Calculated properties

With GGA-PBEsol, we obtain for Pb2Ag2SeTeF2 (P4mm) (remark: doubtful) a directionally averaged hole effective mass (harmonic mean) of 0.324 m_e.
Calculations on AgAsO3 (C2/m) with BEEF-vdW (remark: doubtful) yield a directionally averaged hole effective mass (harmonic mean) of 0.765 m_e.
Calculations on Li2PbF6 (P-31m) with HSE (remark: doubtful) yield a directionally averaged hole effective mass (harmonic mean) of 5.382 m_e.
With vdW-DF3-opt2, we obtain for Ga2InP2As (I-4m2, no. 119) a directionally averaged hole effective mass (harmonic mean) of 0.108 m_e.
Calculations on ZrSr6O8 (Fm-3m, no. 225) with vdW-DF (remark: doubtful) yield a directionally averaged hole effective mass (harmonic mean) of 1.361 m_e.
Calculations on Ba2CuO2F (R-3m) with GGA-PBEsol (remark: doubtful) yield a directionally averaged hole effective mass (harmonic mean) of 5.097 m_e.
Calculations on ordered Cs0.5Rb0.5LaO2 (P-6m2, no. 187) with TM yield a directionally averaged hole effective mass (harmonic mean) of 1.605 m_e.
With r2SCAN+D3(BJ), we obtain for LuHBrI (P63mc, no. 186) a directionally averaged hole effective mass (harmonic mean) of 0.873 m_e.
Calculations on Ga2Ge2O7 (Fd-3m, no. 227) with DFT-LDA yield a directionally averaged hole effective mass (harmonic mean) of 1.485 m_e.
Calculations on PdSrF6 (R-3m, no. 166) with mBEEF (remark: doubtful) yield a directionally averaged hole effective mass (harmonic mean) of 4.328 m_e.
With GGA-PBEsol, we obtain for LiCu2VSe4 (P-42m) (remark: doubtful) a directionally averaged hole effective mass (harmonic mean) of 0.686 m_e.
Calculations on ordered Cs0.5Rb0.5Al0.5In0.5O2 (P2/m, no. 10) with r²SCAN (remark: doubtful) yield a directionally averaged hole effective mass (harmonic mean) of 1.128 m_e.
Calculations on HgZn2O3 (R-3m, no. 166) with DFT-LDA (remark: doubtful) yield a directionally averaged hole effective mass (harmonic mean) of 1.049 m_e.
With GGA-PBEsol, we obtain for In3P2As (Pmm2) (remark: doubtful: the gap is so narrow that the bands may be inverted) a directionally averaged hole effective mass (harmonic mean) of 0.055 m_e.
With r²SCAN, we obtain for ordered In0.4Ga0.4Al0.2Sb (Imm2, no. 44) a directionally averaged hole effective mass (harmonic mean) of 0.072 m_e.
With r²SCAN, we obtain for InCuSiS4 (I-4, no. 82) (remark: doubtful: two programs disagree under PBEsol) a directionally averaged hole effective mass (harmonic mean) of 1.253 m_e.
Calculations on Zr3S2Se4 (R3, no. 146) with rVV10 yield a directionally averaged hole effective mass (harmonic mean) of 0.569 m_e, a polycrystalline shear modulus in the Voigt-Reuss-Hill approximation of 22.69 GPa, an isotropic Young's modulus in the Voigt–Reuss–Hill (VRH) scheme of 56.27 GPa, a c11 of 112.8 GPa and a c12 of 24.94 GPa.
With DFT-LDA, we obtain for ordered K2Se0.5Te0.5 (R-3m, no. 166) (remark: doubtful) a directionally averaged hole effective mass (harmonic mean) of 2.259 m_e.
Calculations on Ga4AlP2BiSb2 (Cm) with HSE yield a directionally averaged hole effective mass (harmonic mean) of 0.113 m_e and a mixing energy relative to Ga4AlP2Sb3 and Ga4AlP2Bi3 in the Cm structure of 3.446 meV/atom.
Calculations on GaAlSe3 (Cc) with r2SCAN+D3(BJ) yield a directionally averaged hole effective mass (harmonic mean) of 1.065 m_e.
Calculations on lithium metathioborate (LiBS2) (I-42d, no. 122) with r²SCAN yield a directionally averaged hole effective mass (harmonic mean) of 0.495 m_e.
With GGA-PBEsol, we obtain for CdBa2C3N6 (C2/m, no. 12) (remark: doubtful) a directionally averaged hole effective mass (harmonic mean) of 1.177 m_e.
Calculations on MgCdBaTe3 (Cmcm, no. 63) with MVS (remark: doubtful) yield a directionally averaged hole effective mass (harmonic mean) of 0.543 m_e.
Calculations on Rb2ZrCl2Br4 (C2/m) with DFT-LDA (remark: doubtful) yield a directionally averaged hole effective mass (harmonic mean) of 1.822 m_e.